Computed values

HSE06-D3(BJ)//r2SCAN+rVV10 run on (001)-oriented SnF4 surface, reaction Sn* + 4 F* + 4 CF3COOH(g) → Sn vacancy + Sn(CF3COO)4(g) + 4 HF(g) at a top Sn atom (originally bonded to 6 F), 1.65 nm² supercell (remark: r2SCAN+rVV10 missed its lab check on which materials etch) finished: total reaction energy per atom removed = 3.95 eV
r2SCAN+rVV10 run on bulk solid MgF2 in P42/mnm, etch reaction MgF2(s) + CF3COOH(g) → MgF(CF3COO)(g) + HF(g) finished: total reaction energy per atom removed = 3.92 eV